formula & space group & case & theory & remark & result \\
\hline
Nb1 S2 Se2 Sn1 & P-6m2 & pressure: 0.5 GPa & r2SCAN+D3(BJ) & - & change in cell volume -1.284 % \\
Cd2 Fe3 Si1 & R-3m & - & DFT-LDA & - & cell volume per atom 13.3 Å^3/atom \\
FeCo4Ni & P3m1 & - & SevenNet-l3i5 (machine-learned potential) & - & lowest zone-centre optic mode frequency (negative when imaginary) 79.37 cm-1 \\
Ta2 Zr1 & Fd-3m & - & DFT-LDA & - & formation energy 0.06 eV/atom \\
Co2 Cu1 Ni3 & P-3m1 & constrained to the Ti$_3$Co$_2$Cu lattice & r²SCAN & without LO-TO splitting & maximum zone-center phonon frequency (no LO-TO splitting) 172 cm-1 \\
Al2 Ga1 Mo1 Sc2 & C2/m & shear strain of +5.4% between the [010] and [100] directions & r²SCAN & - & density of states N(E) averaged over approximately E$_F$ ± 0.2 eV 0.702 states/eV per atom; total energy per atom referenced to zero strain 13.76 meV per atom; shearing stress (τ) 4.582 GPa \\
Be1 Hg3 S2 Te2 & Cmm2 & - & r²SCAN & - & cell volume per atom 27.1 Å^3/atom \\
Cd4 Mg2 S3 Se3 & P3m1 & (0001) biaxial strain, ε = -1% & r2SCAN0 & - & calculated E$_g$ (direct) 2.952 eV \\
Cd2 Hg1 S4 Zn1 & R3m & +3% [1-100] uniaxial strain, lateral dimensions fixed & r²SCAN & - & lowest zone-centre optic mode frequency (negative when imaginary) 26.42 cm-1 \\
Ag1 In1 Sc2 & Pmmm & - & WC & - & density of states N(E) averaged over approximately E$_F$ ± 0.2 eV 0.817 states/eV per atom; average band velocity magnitude at E$_F$ 2.757 10⁵ m/s \\
Pt1 Ta1 Zr1 & P4/nmm & - & MS2 & doubtful: it includes the strain energy of another functional's geometry & formation energy -0.48 eV/atom \\
Al4 Pd1 Si1 & I4$_1$/amd & - & r²SCAN & - & formation energy -0.34 eV/atom \\